Calculated properties

Formula; Space group; Case; Functional; Remark; Result
freestanding (011)-oriented ZrO2 thin film 6 cation layers thick, cut from the ferroelectric orthorhombic Pca2_1 phase; -; c-axis polarization, 1×2 surface periodicity, positive face gaining and negative face losing 1 O²⁻ per 76 Å²; r²SCAN+rVV10; not checked against measurements; "surface energy σ (mean of both faces) 1.78 J m⁻²; energy above the bulk monoclinic (P21/c) polymorph 734.1 meV per cation; polymorph energy of the bulk from which the slab was cut, measured from the monoclinic (P21/c) bulk 34.8 meV per cation; vacuum level (VL) offset of the +P face with respect to the −P face 0.30 eV"
a free-standing (-101) film of 8 cation layers cut from monoclinic (P21/c) HfO2; -; 1×2 cell, bare; r²SCAN on r²SCAN+rVV10 geometries; not checked against measurements; "surface energy σ (mean of both faces) 1.62 J m⁻²; energy above the bulk monoclinic (P21/c) polymorph 437.8 meV per cation; abs. face-to-face vacuum-level offset 0.00 eV"
cubic RuSi; Pm-3m; (100) surface plane, outer planes as cut: Si/Ru/Si/Ru at depths of 0.0/1.5/2.9/4.4 Å; r²SCAN+rVV10//rev-vdW-DF2; not checked against measurements; surface energy σ (at mid-range chemical potentials) 3.43 J m⁻²
Rh2Si; Pnma; (111) surface, outer planes as cut: Rh/Si/Si/Rh at depths of 0.0/0.1/0.3/0.9 Å, axes: 5.5 × 3.9 × 7.4 Å; rev-vdW-DF2; not checked against measurements; surface energy σ 2.38 J m⁻²
cubic GaN (100) slab model (rock salt, Fm-3m, 8 cation layers, no substrate); -; without adsorbed species; LDA on r²SCAN+rVV10 geometries; not checked against measurements; "surface energy σ (mean of both faces) 1.25 J m⁻²; excess energy over wurtzite bulk (P63mc) 1046.1 meV per cation; energy of the crystal that it was cut from relative to the bulk wurtzite (P63mc) phase 872.5 meV per cation; abs. face-to-face vacuum-level offset 0.00 eV"
free-standing (110) slab of tetragonal (P42/nmc) Hf0.5Zr0.5O2 with 6 cation layers; -; 3.6 × 3.6 × 5.2 Å cell setting, Hf/Zr ordered in alternate layers, 2 excess O bound as peroxide per 26 Å² of each surface; HSE06 on r²SCAN+rVV10 geometries; "not checked against measurements; it may have no barrier to the lower form; only metastable"; "surface energy σ (mean of both faces, relative to the crystal and free O2 at 0 K) 2.13 J m⁻²; formation energy relative to monoclinic P21/c bulk and gas-phase O2 at 0 K 706.6 meV per cation; surface peroxide formation energy E_f per extra O atom (bare slab reference, O2 reservoir, negative if favorable) 0.263 eV; abs. face-to-face vacuum-level offset 0.01 eV; IE shift vs. bare film (from bulk Ev, avg. of both faces) 1.57 eV"
RuAl; Pm-3m; (5 -1 1) surface, unreconstructed, vicinal to Al-ended (100), third lowest-energy edge termination in PBEsol at midway chemical potentials, whose least coordinated atom is Al with 7 neighbours, with 1 fewer Al atom per period than the crystal and its terraces would have; r²SCAN+rVV10 on rescaled PBEsol geometries; "not checked against measurements; run without spin, though a magnetic state lies lower"; surface energy σ (chemical potentials midway between the pure elements' limits) 2.30 J m⁻²
tetragonal MoSi2; I4/mmm; (102) surface plane, outer planes as cut: Si/Si/Mo/Si at depths of 0.0/0.4/0.8/1.2 Å, axes: 3.2 × 3.2 × 7.9 Å; RPBE//rev-vdW-DF2; not checked against measurements; surface energy σ (at mid-range chemical potentials) 2.29 J m⁻²
orthorhombic NiSi; Pnma; (101) surface plane, outer planes as cut: Ni/Ni/Ni/Ni at depths of 0.0/0.1/1.4/1.5 Å, axes: 5.2 × 3.4 × 5.6 Å; rev-vdW-DF2; not checked against measurements; "surface energy σ (at mid-range chemical potentials) 3.60 J m⁻²; surface energy σ (Si-poor limit) 3.38 J m⁻²; surface energy σ (Si-rich limit) 3.83 J m⁻²"
cubic NiAl; Pm-3m; (501) surface plane, off-axis (100) (Al termination), non-reconstructed, step termination of second-lowest PBEsol energy at midpoint μ, min. coordination 6 at Al, aluminum surplus of 0.5 atoms/period after accounting for bulk and terraces; r²SCAN+rVV10 on rescaled PBEsol geometries; "not checked against measurements; may include a rearrangement that the flat terrace's cell can't make"; surface energy σ (chemical potentials midway between the pure elements' limits) 2.53 J m⁻²
a free-standing (112) film of 6 cation layers cut from anatase (I41/amd) TiO2; -; with 1 × (O added as a peroxide) on each face per 29 Å² cell; HSE06 on r²SCAN+rVV10 geometries; not checked against measurements; "surface energy σ (mean of both faces, relative to the crystal and free O2 at 0 K) 1.18 J m⁻²; surface peroxide formation energy E_f per extra O atom (bare slab reference, O2 reservoir, negative if favorable) 0.564 eV; abs. face-to-face vacuum-level offset 0.01 eV; IE shift vs. bare film (from bulk Ev, avg. of both faces) 0.11 eV"
ScSi; Cmcm; (021) surface, outer planes as cut: Si/Sc/Sc/Si at depths of 0.0/1.1/1.3/2.4 Å, axes: 4.0 × 9.9 × 3.7 Å; rev-vdW-DF2; not checked against measurements; surface energy σ 1.83 J m⁻²